crystal & space group & system & theory & remark & result \\
\hline
Be4AsTe3 & I-42m & - & r2SCAN+rVV10 & - & enthalpy of formation -0.30 eV atom⁻¹ \\
Mn$_2$GeN$_3$ & Cmc2$_1$, #36 & - & r²SCAN & - & modulus of elasticity in shear 54 GPa; Young's modulus of elasticity 146 GPa \\
Ti$_3$Mo$_3$Ga$_2$ & R32, #155 & - & r²SCAN & - & enthalpy of formation -0.31 eV atom⁻¹ \\
NbVO$_5$ & Cc, #9 & - & r2SCAN+U, an upper bound & - & polar well depth 8.5 meV atom⁻¹; energy barrier for polarization reversal 8.5 meV atom⁻¹ \\
GaWN$_3$ & Cc, #9 & - & r²SCAN & - & magnetic moment 0.00 Bohr magnetons per atom \\
Mo$_2$Ru & I4/mmm, #139 & - & r²SCAN & the magnetic order is undecided & magnetic moment 0.00 Bohr magnetons per atom \\
VReOs6 & P-6m2 & - & GGA-PBEsol & - & K$_0$ 399 GPa \\
Sc$_2$CO & R$\bar{3}$m, #166 & - & r2SCAN+rVV10 & - & modulus of elasticity in shear 131 GPa; Young's modulus of elasticity 316 GPa \\
Sc2Mo7C9 & P-6m2 & spin-orbit: if heavy & r²SCAN & - & 300 K resistivity of 8-nm-wide square nanowires from r2SCAN, corrected for spin-orbit interaction where applicable 43.1 micro-ohm cm \\
ZnSi$_{22}$P$_6$H$_6$ & R$\bar{3}$, #148 & - & r²SCAN & - & calculated E$_{gap}$ 1.63 eV \\
ordered Al$_2$Ge$_{0.5}$Si$_{0.5}$Te & Cm, #8 & - & HSE & - & calculated E$_g$^dir 1.28 eV \\
BaMgCd$_4$P$_4$ & P$\bar{3}$m1, #164 & - & r²SCAN & - & magnetic moment 0.00 Bohr magnetons per atom \\